Task: estimate the PBEsol result for WVO5 (space group Amm2).
Answer: density 6.039 g/cm^3, average nearest-neighbor distance 1.864 Å, a-axis lattice constant 3.715 Å, unit-cell edge length b 3.748 Å, c 12.43 Å and mean distance between the vanadium site and the 5 closest atoms 1.888 Å

Q: What does revPBE give for Se (space group Pm-3m) (remark: doubtful: it includes the strain energy of another functional's geometry)?
A: The total energy with respect to the C2/m structure is 7.10 meV/atom.

Q: What does HSE06 give for SnSi3O8 (space group C2)?
A: The calculated E_g is 5.27 eV.

Q: What does PBE+D3(BJ) give for Nb2SSe2Te (space group P3m1)?
A: The density is 6.435 g/cm^3, the average nearest-neighbor distance is 2.582 Å, the a-axis lattice constant is 3.445 Å, the c is 12.64 Å and the mean distance between the niobium site and the 6 closest atoms is 2.613 Å.

Q: What does PBE+U give for MnInSrO4 (space group Pnma)?
A: The net magnetic moment μ is 0.00 μ_B/atom.

Q: What does r2SCAN give for a sheet of InGaSeTe (remark: doubtful)?
A: The IP is 5.65 eV.

Q: What does TPSS give for PbSi3C2Ge2 (space group P3m1)?
A: The near-Fermi-level density of states (DOS, window half-width ≈ 0.2 eV) is 0.187 states/eV per atom.

Q: What does PBEsol give for CuSnPF (space group P4/mmm)?
A: The elastic stiffness c33 is 326.5 GPa, the elastic stiffness c44 is 19.12 GPa, the Poisson's ratio (Voigt–Reuss–Hill average) is 0.293, the polycrystalline longitudinal sound velocity is 4.823 km s⁻¹, the isotropic aggregate V_S is 2.608 km s⁻¹ and the Debye temperature Θ_D from the average sound velocity is 337.6 K.

Task: estimate the PBE+D3 result for ordered Zn0.25Cd0.75Se (space group P-43m).
Answer: hole conductivity effective mass (directional harmonic mean) 0.172 m_0

Task: estimate the PBE+D3(BJ) result for InScSe2Te (space group R3m).
Answer: average volume per atom 25.8 Å^3/atom

Task: estimate the PBE result for KCsTeCl6 (space group F-43m) (-1% uniaxial strain along [110]) (remark: doubtful).
Answer: hole conductivity effective mass (directional harmonic mean) 2.319 m_0

Q: What does r2SCAN give for ZnCd2O3 (space group P-6m2)?
A: The calculated E_g is 0.00 eV.